| Formula | System | Method | Remark | Result |
|---|---|---|---|---|
| the aqueous cleavage of the Si-Si bond of SiF-Si across the dimer of a nine-atom cage cut from Si(100) and capped with H (a cluster model of silicon) by water | 3 further explicit waters, in pure water, direct path with no adduct | ωB97M-V/SMD//B3LYP-D4 | this method missed its lab check | free energy of the pre-reaction complex with respect to the isolated reactants at 25 °C 22.1 kJ/mol; relative Gibbs free energy of transition state 1 at 25 °C (Si–O bond making, Si–Si bond breaking and H transfer, separated reactants = 0) 81.9 kJ/mol; free energy at 25 °C of the bond-cleaved intermediate with a new group on the centre, relative to the isolated reactants 57.8 kJ/mol; Gibbs free energy of TS2 (2 H transfers) relative to the separated reactants at 25 °C 64.9 kJ/mol; ΔGPC relative to isolated reactants (T = 25 °C) -78.5 kJ/mol |
| the aqueous cleavage of the Ge-Si bond of Ge(SiH3)(OH)2-SiH3 (a cluster model of SiGe) by water (helped by F⁻) | 3 further explicit waters, etchant at 1 mol/L, associative path | LC-ωPBE-D3(BJ)/SMD//B3LYP-D4 | this method missed its lab check | free energy of the pre-reaction complex with respect to the isolated reactants at 25 °C 20.4 kJ/mol; free energy of activation from the separated reactants to the first transition state at 25 °C (Ge–O bond formation with 3 hydrogen transfers) 88.1 kJ/mol; G(first intermediate, adduct) − G(separated reactants) at 25 °C 83.4 kJ/mol; Gibbs energy at 25 °C of the second transition state, where the germanium–silicon bond breaks, referenced to infinitely separated reactants 148.7 kJ/mol; Gibbs energy of the 2nd intermediate with respect to the infinitely separated reactants at 25 °C (bond ruptured, new group attached to the centre) 143.8 kJ/mol; ΔGPC relative to isolated reactants (T = 25 °C) -1.3 kJ/mol |